DFT results

According to HSE06-D3(BJ)//r2SCAN+rVV10 with a ωB97M-V cluster correction, the reaction O-AlMe2* + OH → O-AlMe(OH)* + Me (ligand's substitution by a radical; following O-H* + AlMe3 → O-AlMe2* + CH4; the grafted Al is bonded to one O and one OH of the surface) on α-cristobalite SiO2(101) with a single-silanol density of 4.9 nm⁻² (slab area 1.63 nm² per cell) (remark: not checked against measurements) has a reaction energy from separated reactants to separated products of -2.22 eV, a ΔE (separated reactants → adsorbed products, before desorption) of -2.42 eV and a desorption energy of the gas-phase product of 0.20 eV.
At the r2SCAN+rVV10 level, a free-standing (011) slab of monoclinic (P21/c) Hf0.5Zr0.5O2 with 8 cation layers (Hf and Zr on alternating planes, each surface covered with 4 H2O per 38 Å² cell) (remark: not checked against measurements; some molecules are loosely bound and turn easily; sensitive to the arrangement of H) shows an average cation–OH bond length for OH coordinated to 3 cations on the lower-vacuum-level face of 2.27 Å, an average Bader charge of OH bridging 3 cations on the termination with the lower vacuum level of -0.70 e, a mean Bader charge of H2O bound to no cations (at the face with the lower vacuum level) of -0.03 e, a ⟨d(H2O–cation)⟩ for H2O bound to 1 cation (lower-vacuum-level surface) of 2.30 Å and an average Bader charge of H2O bonded to 1 cation on the surface with the lower vacuum level of -0.01 e.
According to r2SCAN+rVV10//rev-vdW-DF2, the reaction RuO(EtCp)* → RuO* + (EtCp)* on Ru(0001) (remark: this method puts whole depositions too far uphill) has an energy change of the surface reaction, each species adsorbed on its own of -0.11 eV.
According to r2SCAN + defect scattering theory, O in an interstitial position in Re2Al in I4/mmm (remark: not checked against measurements) has an average residual resistivity per at.% over crystal directions, dilute limit of 16.5 μΩ cm per at.%, a specific residual resistivity along the a axis (dilute limit) of 15.6 μΩ cm per at.% and a c-axis residual resistivity per atomic percent in the dilute limit of 18.3 μΩ cm per at.%.
At the r2SCAN+rVV10 level, SO2 adsorbed on H-terminated Si(100)-(2×1) with one H per dimer atom (coverage 0.85 per nm², reacted: 1 of its O on 1 Si, its S on 1 Si, inserted into a surface bond, and in the surface 1 Si-Si bond opened) (remark: not checked against measurements; other products may be lower) shows a reactive adsorption energy from the gas (negative if exothermic) of -0.89 eV.
At the GGA-PBEsol level, tantalum cluster (n = 4) on a monolayer WSe2 support (lowest-lying isomer found, unreacted with the support) (remark: the same calculation in r2SCAN+rVV10 missed its lab check; rests on an intact structure that is metastable against reacting with the surface) shows an energy gain per atom on clustering of isolated adatoms (positive if clustering is favourable) of 3.17 eV, a detachment energy of one atom to an isolated adatom of 4.63 eV and a splitting energy into 2-atom + 2-atom adsorbed clusters of 6.46 eV.
At the ωB97M-V/SMD//B3LYP-D4 level, the aqueous oxidation of the Si-As bond of SiH2(OH)-AsH2 (a cluster model of arsenic-doped silicon) by peracetic acid (3 additional explicit water molecules, 1 M etchant, stepwise oxidation) (remark: this method missed its lab check) shows a complexation free energy at 25 °C (reactant complex minus separated reactants) of 18.9 kJ/mol, a Gibbs energy of the first transition state relative to the separated reactants (As-O forms and O-O breaks, 25 °C) of 93.5 kJ/mol, a Gibbs energy of the first intermediate relative to the separated reactants (with the bond whole after the oxidant has split, 25 °C) of -235.9 kJ/mol, a G(TS2) − ΣG(isolated reactants) for the Si–O bond-forming step at 25 °C of -221.1 kJ/mol, a Gibbs energy of the second intermediate relative to the separated reactants (adduct after the oxidant has split, 25 °C) of -251.5 kJ/mol and a relative Gibbs energy of TS3 (Si-As scission, 25 °C, separated reactants = 0) of -235.8 kJ/mol.
According to r²SCAN, a Zn atom (bonded to 3 O; to 4 O without the defect; 2.38 Å from the defect) at an O vacancy holding one H (charge +1; as H on metal; the missing O was bonded to 1 Ga and 3 Zn; nearest metals Ga at 1.7 Å, Zn at 2.1 Å, Zn at 2.4 Å, Zn at 2.8 Å and Zn at 3.3 Å) in amorphous In-Ga-Zn oxide (In:Ga:Zn = 1:3:6) (remark: not checked against measurements; a learned potential made the glass; without the cell's charged background, about 0.2 eV higher per unit of positive charge; with the core hole its sign may differ) has an initial-state zinc 1s core-electron binding energy minus its mean value in the film without defects of 0.67 eV and an initial-state Zn 1s core-level shift (CLS) from the same atom's binding energy in the pristine structure of 0.89 eV.
According to harmonic transition-state theory on r2SCAN+rVV10//rev-vdW-DF2, the reaction PhEt* + O* → cyclo[C(CHCH3)CHCHCHCHCH]* + OH* on Mo(111) (PhEt: ethylbenzene) (remark: the same calculation in rev-vdW-DF2 missed its lab check on barriers) has a log10 of the forward reaction rate per site in s⁻¹ at unit coverages and 200 °C of 6.2, a log10 of the forward reaction rate per site in s⁻¹ at unit coverages and 300 °C of 7.4, a log10 of the forward reaction rate per site in s⁻¹ at unit coverages and 400 °C of 8.2 and a common logarithm of the rate constant of the back reaction in s⁻¹ per site, at 300 °C and unit coverages of 8.6.
According to r2SCAN ΔSCF, an O atom (bonded to 3 W at 2.05 to 2.19 Å and 1 Hf at 2.06 Å; 1.3 Å outside the electrode's outer plane) in a stack of monoclinic HfO2(010) between W(110) electrodes (remark: atoms' shifts narrowly missed their lab check; one small model of the interface; the shift's zero is unsure by a few tenths of an eV) has an O 1s peak shift towards higher binding energy from the average position in monoclinic HfO2(010) at 3 to 5.5 Å from the metal surface of 0.29 eV.
At the PBE0-D3(BJ) level, the gas-phase reaction MoO2Cl2(NHMe2) → MoO2Cl2 + HNMe2 shows a Mo-N internuclear distance to the outgoing ligand in the undissociated reactant of 2.310 Å, a total Wiberg-Mayer bond order to the leaving ligand of 0.34, an inverse compliance constant of the breaking bond of 98 N/m, a q_Bader(LG), reactant (LG = leaving group) of 0.19 e and a De (frozen fragment geometries) of 162 kJ/mol.
At the transition-state theory with Eckart tunneling on ωB97M-V//ωB97X-D3(BJ) level, the gas-phase reaction MoH2Cp2 + HOSiH2OSiH2OH → MoH(OSiH2OSiH2OH)Cp2 + H2 (second reactant: a molecular model of a pair of neighbouring silanols; surface modeled: silica) (remark: not checked against measurements; a proton relay through the neighboring OH wasn't searched, and can be far lower) shows a log10 of the ratio of reaction rate to collision rate at 100 °C in the high-pressure limit of -27.0, a log10 of the ratio of reaction rate to collision rate at 200 °C in the high-pressure limit of -22.7, a log10 of the ratio of reaction rate to collision rate at 300 °C in the high-pressure limit of -19.9 and a log10 of the ratio of reaction rate to collision rate at 400 °C in the high-pressure limit of -17.8.